DFT results

According to HSE06 on r2SCAN geometries, an O atom (bonded to 2 In, 1 Ga and 1 Zn; 3.90 Å from the defect) at an O vacancy holding one H (charge -1; as H on metal; the missing O was bonded to 1 In, 1 Ga and 1 Zn; nearest metals Zn at 1.5 Å, Ga at 1.9 Å, In at 2.2 Å, Zn at 2.7 Å and In at 3.1 Å) in amorphous InGaZnO4 of low density (5.24 g/cm³) (remark: such values missed their lab check; a learned potential made the glass; metals trap two of the electrons, and in HSE06 such forms are almost never as stable as charge +1) has a quadrupole coupling C_Q of ¹⁷O of 1.93 MHz.